Formula	Space group	System	Theory	Calculated lowest direct bandgap [eV]
chalcopyrite-type CuPN$_{2}$	-	-	HSE06	3.686
MgV$_{2}$O$_{6}$	C2/m	-0.8% biaxial strain parallel to (010)	r2SCAN	3.116